Compound & Symmetry & Case & Functional & Remark & Result \\
\hline
aluminum nitride & - & nickel-for-aluminum substitution, charge 0, spin 3/2, about C3v symmetry, nucleus: Al with 4 N at 1.89 to 1.90 Å, 3.07 Å from the atom with the most spin, mean of 3 alike & DFT-HSE06 & the isotropic part lacks core polarization & isotropic ²⁷Al hyperfine coupling a 0.43 MHz; axial ²⁷Al hyperfine coupling b (A∥ = a + 2b) 0.63 MHz \\
N incorporated interstitially just under the mixed Al–Ru termination of RuAl(110) & - & 4 N* per cell, areal density 5.3 nm⁻², weakest-binding one moved to its minimum-energy site in the first 2.15 Å under the surface, other N* staying adsorbed & RPBE on rescaled rev-vdW-DF2 geometries & the same calculation in rev-vdW-DF2 missed its lab check on pure metals & energy relative to N on the surface 1.13 eV \\
Al3Pd2 & P-3m1 & freestanding 0.52 nm (0001) film, 5-atomic-layer slab, both surfaces Al-terminated, unrelaxed spacing of 1.02 Å to the subsurface Pd layer, T = 300 K, transport along [11-20] & PBEsol + non-self-consistent spin-orbit coupling on rescaled r²SCAN geometries & not checked against measurements & ballistic conductance per width (Fermi level shifted by -0.2 eV) 5.66 G₀/nm; ballistic conductance per width (Fermi level shifted by -0.1 eV) 5.31 G₀/nm; ballistic conductance per width (Fermi level shifted by +0.1 eV) 3.99 G₀/nm; ballistic conductance per width (Fermi level shifted by +0.2 eV) 3.53 G₀/nm \\
(101)-oriented alpha-cristobalite SiO2 with 4.9 Q3 Si-OH surface sites per nm² & - & band of the Si-O stretch of O bonded to Hf and Si (mixed with the Hf-O stretch of O bonded to Hf and Si; one mode per cell) at the reacting site after the step O-H* + Hf(MeCp)2Me(OMe) → O-Hf(MeCp)Me(OMe)* + MeCpH, A_cell = 1.6 nm² & DFT-PBEsol & the product may have lower forms & mean length of the stretching bonds 1.610 Å \\